{"compound": "Ge₅Si₃", "space_group": "#156", "system": "+2.4% (0001) biaxial strain", "method": "Tersoff (force field)", "energy relative to the unstrained cell [meV/atom]": 14.60, "mean in-plane stress, positive in tension [GPa]": 4.344}